Computed values

amorphous indium gallium zinc oxide with an atomic ratio of In:Ga:Zn = 3:1:1, O atom (bonded to 4 In; 2.68 Å from the defect) at an O vacancy with one H 2.7 Å away (charge -1; as H on metal; the missing O was bonded to 4 In; the metals nearest to the vacant site are In at 1.9 Å, In at 2.3 Å, In at 2.6 Å, In at 2.7 Å and In at 2.8 Å) / LAK on r2SCAN geometries (remark: such values missed their lab check; a learned potential made the glass; it may ionize in a larger cell; metals trap two of the electrons, and in HSE06 such forms are almost never as stable as charge +1) / ¹⁷O quadrupole coupling constant (C_Q) 2.94 MHz
non-crystalline In-Zn oxide of metal composition In:Zn = 5:1, O atom (bonded to 3 In at 2.02 to 2.16 Å), no defects, quench #7 / LAK on r2SCAN geometries (remark: such values missed their lab check; a learned potential made the glass) / ¹⁷O quadrupole coupling constant (C_Q) 4.69 MHz
non-crystalline In-Zn oxide of metal composition In:Zn = 1:1, O atom (bonded to 2 In and 3 Zn; 3.11 Å from the defect) at an O vacancy with one H 4.2 Å away (charge +1; as H on metal; the missing O was bonded to 3 In and 1 Zn; the metals nearest to the vacant site are In at 2.0 Å, In at 2.3 Å, In at 2.5 Å, Zn at 2.6 Å and Zn at 2.6 Å) / HSE06 on r2SCAN geometries (remark: such values missed their lab check; a learned potential made the glass) / ¹⁷O quadrupole coupling constant (C_Q) 0.76 MHz
non-crystalline In-Zn oxide of metal composition In:Zn = 2:1, O atom (bonded to 2 In and 2 Zn; 2.93 Å from the defect) at interstitial H (charge +1; as a hydroxyl; nearest metals Zn at 2.4 Å, Zn at 2.5 Å, Zn at 2.5 Å, In at 2.8 Å and Zn at 2.9 Å) / r²SCAN (remark: such values missed their lab check; a learned potential made the glass; the sign means little, as η is near 1) / ¹⁷O quadrupole coupling constant (C_Q) -2.18 MHz / asymmetry parameter of the nuclear quadrupole interaction 0.98
non-crystalline Ga-Zn oxide of metal composition Ga:Zn = 2:1, O atom (bonded to 2 Ga and 1 Zn at 1.82 to 1.92 Å), no defects, quench #7 / LAK on r2SCAN geometries (remark: such values missed their lab check; a learned potential made the glass) / ¹⁷O quadrupole coupling constant (C_Q) 4.58 MHz
non-crystalline Ga-Zn oxide of metal composition Ga:Zn = 5:1, O atom (bonded to 3 Ga; 2.60 Å from the defect) at interstitial H (charge +1; as a hydroxyl; nearest metals Ga at 2.3 Å, Ga at 2.3 Å, Ga at 2.5 Å, Ga at 3.3 Å and Ga at 3.3 Å) / r²SCAN (remark: such values missed their lab check; a learned potential made the glass) / ¹⁷O quadrupole coupling constant (C_Q) 5.91 MHz / asymmetry parameter of the nuclear quadrupole interaction 0.19
amorphous indium gallium zinc oxide with an atomic ratio of In:Ga:Zn = 3:2:1, O atom (bonded to 1 In and 2 Ga at 1.85 to 2.31 Å), no defects, quench #5 / LAK on r2SCAN geometries (remark: such values missed their lab check; a learned potential made the glass; the sign means little, as η is near 1) / ¹⁷O quadrupole coupling constant (C_Q) -3.64 MHz
amorphous indium gallium zinc oxide with an atomic ratio of In:Ga:Zn = 2:1:3, O atom (bonded to 1 In and 3 Zn; 2.55 Å from the defect) at interstitial H (charge -1; as a hydroxyl; nearest metals Zn at 2.1 Å, Zn at 2.3 Å, Zn at 2.4 Å, In at 2.5 Å and In at 2.7 Å) / r²SCAN (remark: such values missed their lab check; a learned potential made the glass; the structure isn't a minimum in HSE06; metals trap two of the electrons, and in HSE06 such forms are almost never as stable as charge +1; includes a lasting rearrangement of the glass; the sign means little, as η is near 1) / ¹⁷O quadrupole coupling constant (C_Q) -3.35 MHz / asymmetry parameter of the nuclear quadrupole interaction 0.99
amorphous In-Zn oxide (In:Zn = 1:2), O atom (bonded to 4 Zn; 3.41 Å from the defect) at an O vacancy (charge 0; the missing O was bonded to 2 In and 2 Zn; nearest metals Zn at 1.7 Å, In at 2.1 Å, In at 2.1 Å, Zn at 2.7 Å and Zn at 3.3 Å) / HSE06 on r2SCAN geometries (remark: such values missed their lab check; a learned potential made the glass; it may ionize in a larger cell; the sign means little, as η is near 1) / ¹⁷O quadrupole coupling constant (C_Q) -3.29 MHz
InGaZnO4 with an amorphous structure, O atom (bonded to 1 In and 2 Ga; 2.56 Å from the defect) at an O vacancy holding one H (charge -1; as H on metal; the missing O was bonded to 1 In, 1 Ga and 1 Zn; nearest metals Ga at 1.7 Å, Zn at 1.7 Å, In at 2.4 Å, Ga at 2.6 Å and In at 2.9 Å) / HSE06 on r2SCAN geometries (remark: such values missed their lab check; a learned potential made the glass; it may ionize in a larger cell; metals trap two of the electrons, and in HSE06 such forms are almost never as stable as charge +1) / ¹⁷O quadrupole coupling constant (C_Q) 5.83 MHz
amorphous indium gallium zinc oxide with an atomic ratio of In:Ga:Zn = 1:1:2, O atom (bonded to 1 Ga and 2 Zn at 1.82 to 1.94 Å), no defects, quench #7 / LAK on r2SCAN geometries (remark: such values missed their lab check; a learned potential made the glass) / ¹⁷O quadrupole coupling constant (C_Q) 5.03 MHz
amorphous Ga-Zn oxide (Ga:Zn = 1:5), O atom (bonded to 1 Ga and 3 Zn at 1.92 to 2.11 Å), defect-free, quenched sample 6 / LAK on r2SCAN geometries (remark: such values missed their lab check; a learned potential made the glass) / ¹⁷O quadrupole coupling constant (C_Q) -2.75 MHz
amorphous In-Ga oxide (In:Ga = 1:1), O atom (bonded to 2 In and 1 Ga; 2.83 Å from the defect) at an O vacancy holding two H (charge 0; as two H on metals; the missing O was bonded to 2 In and 2 Ga; nearest metals Ga at 2.2 Å, Ga at 2.2 Å, In at 2.3 Å, In at 2.8 Å and In at 3.4 Å) / LAK on r2SCAN geometries (remark: such values missed their lab check; a learned potential made the glass) / ¹⁷O quadrupole coupling constant (C_Q) 5.16 MHz
non-crystalline In-Zn oxide of metal composition In:Zn = 1:5, O atom (bonded to 4 Zn; 3.37 Å from the defect) at two interstitial H from a split H2 (charge 0; as one H on metal and a hydroxyl; the metals nearest to either H are Zn at 1.6 Å, Zn at 2.4 Å, Zn at 2.5 Å, In at 2.6 Å and In at 2.7 Å) / HSE06 on r2SCAN geometries (remark: such values missed their lab check; a learned potential made the glass; includes a lasting rearrangement of the glass) / ¹⁷O quadrupole coupling constant (C_Q) -1.89 MHz
non-crystalline Ga-Zn oxide of metal composition Ga:Zn = 1:1, O atom (bonded to 1 Ga and 3 Zn; 3.71 Å from the defect) at an O vacancy holding two H (charge 0; as two H on metals; the missing O was bonded to 2 Ga and 1 Zn; nearest metals Ga at 1.7 Å, Ga at 2.0 Å, Zn at 2.4 Å, Zn at 3.0 Å and Zn at 3.3 Å) / LAK on r2SCAN geometries (remark: such values missed their lab check; a learned potential made the glass) / ¹⁷O quadrupole coupling constant (C_Q) -2.94 MHz
amorphous indium gallium zinc oxide with an atomic ratio of In:Ga:Zn = 1:4:1, O atom (bonded to 1 In, 1 Ga and 1 Zn; 2.55 Å from the defect) at interstitial H (charge +1; as a hydroxyl; nearest metals Ga at 2.3 Å, Zn at 2.4 Å, Zn at 2.4 Å, Ga at 2.7 Å and Ga at 3.0 Å) / LAK on r2SCAN geometries (remark: such values missed their lab check; a learned potential made the glass) / ¹⁷O quadrupole coupling constant (C_Q) 5.11 MHz
Ga2O3 with an amorphous structure, O atom (neighbours Ga at 1.87 Å (which has 4 O), Ga at 1.88 Å (4 O), Ga at 1.92 Å (4 O); 2.56 Å from the defect) at an O vacancy holding one H (charge +1; as H on metal; the missing O was bonded to 3 Ga; nearest metals Ga at 1.9 Å, Ga at 2.2 Å, Ga at 2.6 Å, Ga at 2.7 Å and Ga at 2.9 Å) / HSE06 on r2SCAN geometries (remark: such values missed their lab check; a learned potential made the glass) / ¹⁷O quadrupole coupling constant (C_Q) 6.37 MHz / asymmetry parameter of the nuclear quadrupole interaction 0.13
non-crystalline In-Ga oxide of metal composition In:Ga = 1:5, O atom (bonded to 1 In and 2 Ga; 2.76 Å from the defect) at an O vacancy (charge 0; the missing O was bonded to 3 Ga; nearest metals Ga at 1.5 Å, Ga at 1.6 Å, Ga at 2.3 Å, In at 3.5 Å and Ga at 3.7 Å) / r²SCAN (remark: such values missed their lab check; a learned potential made the glass) / ¹⁷O quadrupole coupling constant (C_Q) 5.24 MHz / asymmetry parameter of the nuclear quadrupole interaction 0.63
non-crystalline In-Zn oxide of metal composition In:Zn = 1:3, O atom (bonded to 3 In and 1 Zn; 3.88 Å from the defect) at an O vacancy (charge +2; the missing O was bonded to 1 In and 3 Zn; nearest metals Zn at 2.2 Å, Zn at 2.2 Å, In at 2.6 Å, Zn at 2.6 Å and Zn at 3.5 Å) / HSE06 on r2SCAN geometries (remark: such values missed their lab check; a learned potential made the glass) / ¹⁷O quadrupole coupling constant (C_Q) 1.78 MHz
amorphous In-Ga oxide (In:Ga = 3:1), O atom (bonded to 4 In; 2.98 Å from the defect) at an O vacancy (charge 0; the missing O was bonded to 3 In; nearest metals In at 1.6 Å, In at 1.8 Å, In at 2.3 Å, Ga at 3.6 Å and In at 3.8 Å) / r²SCAN (remark: such values missed their lab check; a learned potential made the glass) / ¹⁷O quadrupole coupling constant (C_Q) 0.89 MHz / asymmetry parameter of the nuclear quadrupole interaction 0.35
amorphous In-Ga-Zn oxide (In:Ga:Zn = 10:1:1), O atom (bonded to 3 In and 1 Ga; 3.45 Å from the defect) at an O vacancy with one H 2.1 Å away (charge -1; as H on metal; the missing O was bonded to 3 In and 1 Zn; the metals nearest to the vacant site are In at 1.6 Å, In at 1.8 Å, Zn at 2.4 Å, In at 2.8 Å and In at 3.5 Å) / LAK on r2SCAN geometries (remark: such values missed their lab check; a learned potential made the glass; it may ionize in a larger cell; metals trap two of the electrons, and in HSE06 such forms are almost never as stable as charge +1) / ¹⁷O quadrupole coupling constant (C_Q) 2.78 MHz
amorphous indium gallium zinc oxide with an atomic ratio of In:Ga:Zn = 1:2:1, O atom (bonded to 1 In and 2 Ga; 3.85 Å from the defect) at an O vacancy holding two H (charge 0; as two H on metals; the missing O was bonded to 1 In, 1 Ga and 1 Zn; nearest metals Zn at 1.8 Å, Ga at 2.1 Å, In at 2.6 Å, Ga at 3.1 Å and Ga at 3.2 Å) / LAK on r2SCAN geometries (remark: such values missed their lab check; a learned potential made the glass) / ¹⁷O quadrupole coupling constant (C_Q) 5.39 MHz
amorphous indium gallium zinc oxide with an atomic ratio of In:Ga:Zn = 1:3:2, O atom (bonded to 1 In, 1 Ga and 2 Zn; 2.62 Å from the defect) at an O vacancy holding two H (charge 0; as two H on metals; the missing O was bonded to 2 Ga and 2 Zn; nearest metals Zn at 1.9 Å, Ga at 2.0 Å, Ga at 2.1 Å, Zn at 2.4 Å and Zn at 3.4 Å) / LAK on r2SCAN geometries (remark: such values missed their lab check; a learned potential made the glass) / ¹⁷O quadrupole coupling constant (C_Q) -2.72 MHz
amorphous indium gallium zinc oxide with an atomic ratio of In:Ga:Zn = 2:3:1, O atom (bonded to 1 In and 2 Ga; 3.27 Å from the defect) at an O vacancy (charge 0; the missing O was bonded to 1 In and 2 Ga; nearest metals Ga at 1.5 Å, In at 1.9 Å, Ga at 2.4 Å, Ga at 3.3 Å and Ga at 3.7 Å) / LAK on r2SCAN geometries (remark: such values missed their lab check; a learned potential made the glass) / ¹⁷O quadrupole coupling constant (C_Q) 2.19 MHz
amorphous indium gallium zinc oxide with an atomic ratio of In:Ga:Zn = 5:1:6, O atom (bonded to 4 Zn; 2.72 Å from the defect) at interstitial H (charge -1; as a hydroxyl; nearest metals Zn at 2.4 Å, In at 2.4 Å, Zn at 2.4 Å, In at 2.5 Å and Zn at 2.9 Å) / r²SCAN (remark: such values missed their lab check; a learned potential made the glass; the structure isn't a minimum in HSE06; it may ionize in a larger cell; metals trap two of the electrons, and in HSE06 such forms are almost never as stable as charge +1) / ¹⁷O quadrupole coupling constant (C_Q) 2.24 MHz / asymmetry parameter of the nuclear quadrupole interaction 0.24
amorphous indium gallium zinc oxide with an atomic ratio of In:Ga:Zn = 2:1:2, O atom (bonded to 2 In and 2 Ga at 1.98 to 2.33 Å), no defects, quench #6 / r2SCAN with semicore states (remark: such values missed their lab check; a learned potential made the glass) / ¹⁷O quadrupole coupling constant (C_Q) 1.81 MHz
amorphous In-Ga oxide (In:Ga = 1:2), O atom (bonded to 1 In and 2 Ga at 1.87 to 2.08 Å), defect-free, quenched sample 6 / r2SCAN with semicore states (remark: such values missed their lab check; a learned potential made the glass) / ¹⁷O quadrupole coupling constant (C_Q) 5.60 MHz
non-crystalline Ga-Zn oxide of metal composition Ga:Zn = 1:2, O atom (bonded to 1 Ga and 3 Zn; 2.98 Å from the defect) at an O vacancy (charge 0; the missing O was bonded to 1 Ga and 3 Zn; nearest metals Zn at 1.7 Å, Zn at 1.8 Å, Zn at 1.9 Å, Ga at 3.0 Å and Zn at 3.2 Å) / r²SCAN (remark: such values missed their lab check; a learned potential made the glass; includes a lasting rearrangement of the glass) / ¹⁷O quadrupole coupling constant (C_Q) -3.53 MHz / asymmetry parameter of the nuclear quadrupole interaction 0.81
amorphous indium gallium zinc oxide with an atomic ratio of In:Ga:Zn = 1:3:6, O atom (bonded to 1 In and 3 Zn at 1.98 to 2.09 Å), no defects, quench #8 / r2SCAN with semicore states (remark: such values missed their lab check; a learned potential made the glass) / ¹⁷O quadrupole coupling constant (C_Q) 1.33 MHz
amorphous indium gallium zinc oxide with an atomic ratio of In:Ga:Zn = 4:1:1, O atom (bonded to 1 In, 2 Ga and 1 Zn at 1.89 to 2.44 Å), no defects, quench #6 / r2SCAN with semicore states (remark: such values missed their lab check; a learned potential made the glass) / ¹⁷O quadrupole coupling constant (C_Q) 1.78 MHz
non-crystalline In-Ga oxide of metal composition In:Ga = 2:1, O atom (bonded to 3 In and 1 Ga at 2.07 to 2.20 Å), no defects, quench #4 / r2SCAN with semicore states (remark: such values missed their lab check; a learned potential made the glass) / ¹⁷O quadrupole coupling constant (C_Q) -1.72 MHz